Calculated properties

Task: estimate the r2SCAN+rVV10 result for NiOs2PdSn4Ta4 (No. 82) (remark: doubtful).
Answer: hole mass (harmonic mean over directions) 0.465 m_e

Q: What does PBEsol give for GeHg2Se4 (No. 121)?
A: The hole mass (harmonic mean over directions) is 0.160 m_e and the median energy of the optical transitions is 3.378 eV.

Q: What does r²SCAN give for GaLiSe4Sn (No. 82)?
A: The hole mass (harmonic mean over directions) is 0.482 m_e.

Task: estimate the rVV10 result for C4H12I4N2 (No. 2) (at 3 GPa).
Answer: hole mass (harmonic mean over directions) 1.207 m_e

Task: estimate the r2SCAN+D3(BJ) result for C18H10Cl2O2Se2 (P-1) (at 2 GPa) (remark: doubtful).
Answer: hole mass (harmonic mean over directions) 4.495 m_e

Task: estimate the r²SCAN result for ordered Ga0.75Al0.25P (No. 8).
Answer: hole mass (harmonic mean over directions) 0.320 m_e

Q: What does r2SCAN+rVV10 give for C7H5Br2NO2 (No. 2) (uniaxial ε_[001] = -3%, ε⊥ = 0)?
A: The hole mass (harmonic mean over directions) is 2.463 m_e, the energy relative to the unstrained cell is 0.788 meV/atom and the uniaxial stress, positive in tension is -0.774 GPa.

Task: estimate the LDA result for CdS2Se4Zn5 (No. 1).
Answer: hole mass (harmonic mean over directions) 0.251 m_e

Q: What does r²SCAN give for MgZnHfO4 (Imma) (remark: doubtful)?
A: The hole mass (harmonic mean over directions) is 1.261 m_e.

Q: What does r²SCAN give for Cs2AgBiCl6 double perovskite (Fm-3m) (-0.75% biaxial strain in the (001) plane)?
A: The hole mass (harmonic mean over directions) is 0.420 m_e, the energy relative to the unstrained cell is 0.789 meV/atom and the mean in-plane stress, positive in tension is -0.421 GPa.

Task: estimate the PBEsol result for BaGeNa2SSe3 (No. 8) (+2% (001) biaxial strain).
Answer: hole mass (harmonic mean over directions) 1.010 m_e, energy relative to the unstrained cell 2.834 meV/atom and mean in-plane stress, positive in tension 1.002 GPa

Q: What does SCAN give for ordered In0.2Ga0.2Al0.6P (No. 160)?
A: The hole mass (harmonic mean over directions) is 0.353 m_e.

Task: estimate the LDA+U result for MgZn3Se4 (P3m1).
Answer: hole mass (harmonic mean over directions) 0.292 m_e

Task: estimate the PBEsol result for ordered Hg0.2Mg0.8Se0.4Te0.6 (No. 160) (+0.8% [11-20] uniaxial strain).
Answer: hole mass (harmonic mean over directions) 0.235 m_e, energy relative to the unstrained cell 0.223 meV/atom and uniaxial stress, positive in tension 0.296 GPa

Task: estimate the PBEsol result for Mg2PbSeTe2 (No. 8).
Answer: hole mass (harmonic mean over directions) 0.605 m_e

Q: What does MS1 give for CaO5Te2 (No. 15) (remark: doubtful)?
A: The hole mass (harmonic mean over directions) is 1.903 m_e.

Q: What does r²SCAN give for BGa2N3 (No. 44) (at 7.5 GPa)?
A: The hole mass (harmonic mean over directions) is 0.500 m_e.

Q: What does LDA give for C14H12F4Br2N2 (P21/c) (remark: doubtful)?
A: The hole mass (harmonic mean over directions) is 3.297 m_e.

Task: estimate the PBEsol+D3(BJ) result for Na3PTe4 (Pmn21).
Answer: hole mass (harmonic mean over directions) 0.693 m_e

Task: estimate the r2SCAN+D3(BJ) result for ordered W0.75Mo0.25S2 (No. 44) (at 4 GPa).
Answer: hole mass (harmonic mean over directions) 0.565 m_e

Task: estimate the rVV10 result for C6H8As2 (No. 14) (at 2 GPa).
Answer: hole mass (harmonic mean over directions) 0.386 m_e

Q: What does PBEsol give for tialite (Al2O5Ti) (+2.4% (001) biaxial strain)?
A: The hole mass (harmonic mean over directions) is 0.975 m_e, the energy relative to the unstrained cell is 13.06 meV/atom and the mean in-plane stress, positive in tension is 8.539 GPa.

Q: What does LDA give for O8Si2SnZr (No. 82) (+3% biaxial (001) strain at constant perpendicular cell length) (remark: doubtful)?
A: The hole mass (harmonic mean over directions) is 1.539 m_e.

Task: estimate the r2SCAN+D3(BJ)-ATM result for Al5AsGaN5 (No. 1) (-2.4% (001) biaxial strain).
Answer: hole mass (harmonic mean over directions) 0.789 m_e, energy relative to the unstrained cell 13.73 meV/atom and mean in-plane stress, positive in tension -7.757 GPa